Computed values

- Co2Fe2O3N (space group Cmm2): DFT-r2SCAN enthalpy of formation -0.92 eV per atom